DFT results

CeIrO6Sr2 (P21/c) by DFT-r2SCAN => mean Bader basin volume (Sr) 16.7 Å³, mean Bader basin volume (Ce) 15.2 Å³, mean Bader basin volume (Ir) 12.0 Å³, mean Bader basin volume (O) 13.4 Å³
SmVO4 (I41/amd) by DFT-r2SCAN => elastic constant (C11) 243 GPa, elastic constant (C12) 43.3 GPa, elastic constant (C13) 84.7 GPa, elastic constant (C33) 318 GPa, elastic constant (C44) 44.8 GPa, elastic constant (C66) 12.6 GPa